DFT results

GAM gives fluorite-type nickel disilicide (biaxially strained by +2.4% in the (111) plane) a calculated band gap of 0.00 eV.
hybrid DFT (HSE06) gives Cd3SSe2TeZn (space group Cm) a calculated smallest direct gap of 1.349 eV.
r2SCAN0 predicts that hexagonal lanthanum oxide (space group P-3m1) has a calculated band gap of 6.36 eV. Experimentally, La2O3 (P-3m1) has a band gap of 6.0 eV (approximate).
DFT (r2SCAN) predicts that GaP2 (space group Pa-3) has a resistivity at 300 K of 22.0 μΩ cm.
AM05 predicts that Al2Se5 (space group I4/m) has a static dielectric constant of 19.6.
hybrid DFT (HSE06) predicts that O9Sc4Sr3 (space group R-3) has a density of 4.463 g/cm³, a mean distance to the nearest neighbour of 2.155 Å, a lattice constant a of 5.664 Å, a lattice constant c of 23.57 Å and a mean distance from the Sr site to its first shell of neighbours of 2.761 Å.
MACE-MPA-0 (machine-learned potential) gives δ-rubidium lead iodide a formation energy of -1.17 eV/atom.
PET-OMat-S (machine-learned potential) gives Rb2K2SrCa3Sb4 (space group Fmm2) a transverse speed of sound in a polycrystal of 1.638 km/s and an elastic Debye temperature of 156.6 K.
hybrid DFT (HSE06) gives strontium orthogermanate (space group Ama2) (biaxially strained by -2% in the (010) plane) a calculated smallest direct gap of 4.924 eV.
hybrid DFT (HSE06) predicts that AuBaF6K (space group C2) (remark: without LO-TO splitting) has a highest zone-center phonon of 642 cm-1.
hybrid DFT (HSE06) gives BaZnAlSi2 (space group I-4m2) a calculated band gap of 0.00 eV.
HSE12s gives HfN4TaV2 (space group Pmm2) a calculated band gap of 0.00 eV.